At the VASP (PBEsol with hybrid band edges) level, a crystal of BP with beryllium doping of 10^19 per cm³, thermally annealed at 600 °C following 1100 °C growth at anion share 0.5 under hydrogen at 10^−1 bar shows a log₁₀ of the free-hole density n$_h$ in cm⁻³ of 18.76 and a supersaturation Δμ of 0.0536 eV.

According to our DFT code (r²SCAN), 4H-SiC with aluminum and germanium doping concentrations of 10^19.3 and 10^20 cm⁻³, respectively, annealed at 2050 °C after growth at 2050 °C with an anion share of 1 and a hydrogen pressure of 10^−1 bar (remark: hydrogen from H2 or its compound with the anion, whichever gives it the lower chemical potential) has a log₁₀ of the free-hole density n$_h$ in cm⁻³ of 18.54, an acceptor binding energy of 0.160 eV and a supersaturation Δμ of -0.435 eV.

At the VASP (PBEsol with hybrid band edges) level, zinc-doped GaSb with a dopant concentration of 10^18 cm⁻³, grown at 700 °C and anion share 0.45 shows a log₁₀ of the free-hole density n$_h$ in cm⁻³ of 18.63, an acceptor binding energy of 0.0107 eV, a log10 concentration at the solubility limit (at./cm³) of 20.31 and a supersaturation Δμ of -0.849 eV.

At the VASP (PBEsol with hybrid band edges) level, hexagonal 4H-SiC grown at T = 1750 °C (anion share 1) and doped to 10^19.6 cm⁻³ with aluminum and to 10^19.8 cm⁻³ with germanium shows a log₁₀ of the free-hole density n$_h$ in cm⁻³ of 17.28, an acceptor binding energy of 0.354 eV and a supersaturation Δμ of -0.0858 eV.

At the HSE (33% exact exchange) defect energies in mass action level, magnesium-doped InP with a dopant concentration of 10^17.8 cm⁻³, grown at 950 °C and anion share 0.7 shows a log₁₀ of the free-hole density n$_h$ in cm⁻³ of 17.73 and a log10 of the compensating charge concentration in cm⁻³ of 15.81.

At the HSE (33% exact exchange) defect energies in mass action level, beryllium-doped GaAs with a dopant concentration of 10^20.65 cm⁻³, grown at 900 °C and anion share 0.7 shows a log₁₀ of the free-hole density n$_h$ in cm⁻³ of 20.42 and a supersaturation Δμ of 0.308 eV.

At the DFT code (r²SCAN) level, 4H-SiC grown at T = 1525 °C with anion share 1 and doped with Al to 10^18 cm^-3 shows a log₁₀ of the free-hole density n$_h$ in cm⁻³ of 17.45 and a supersaturation Δμ of -1.28 eV.

According to HSE (33% exact exchange) defect energies in mass action, zinc-doped GaAs with a dopant concentration of 10^19.12 cm⁻³, grown at 1000 °C and anion share 0.45 has a log₁₀ of the free-hole density n$_h$ in cm⁻³ of 19.12 and a log10 of the compensating charge concentration in cm⁻³ of 14.28.

At the HSE (33% exact exchange) defect energies in mass action level, sodium-doped SnSe with a dopant concentration of 10^19.45 cm⁻³, grown at 700 °C and anion share 1 shows a log₁₀ of the free-hole density n$_h$ in cm⁻³ of 19.90, a log10 of the compensating charge concentration in cm⁻³ of 16.49, a log10 concentration at the solubility limit (at./cm³) of 20.07 and a supersaturation Δμ of -0.174 eV.

According to VASP (PBEsol), niobium-doped WS$_2$ with a dopant concentration of 10^17 cm⁻³, grown at 900 °C and anion share 0.75 has a log₁₀ of the free-hole density n$_h$ in cm⁻³ of 16.80, a log10 concentration at the solubility limit (at./cm³) of 20.78 and a supersaturation Δμ of -1.50 eV.

According to VASP (PBEsol with hybrid band edges), ZnTe with 3% MgTe, doped with 10^18.3 cm⁻³ P, grown at 1000 °C with anion share 0.55 and 10^0 bar of hydrogen, annealed at 450 °C has a log₁₀ of the free-hole density n$_h$ in cm⁻³ of 18.08, a log10 of the compensating charge concentration in cm⁻³ of 15.23, a log10 concentration at the solubility limit (at./cm³) of 19.07 and a supersaturation Δμ of -0.400 eV.

At the VASP (PBEsol with hybrid band edges) level, beryllium-doped GaP with a dopant concentration of 10^19.3 cm⁻³, grown at 900 °C and anion share 0.35 shows a log₁₀ of the free-hole density n$_h$ in cm⁻³ of 19.04, an acceptor binding energy of 0.0392 eV, a log10 concentration at the solubility limit (at./cm³) of 20.15 and a supersaturation Δμ of -0.141 eV.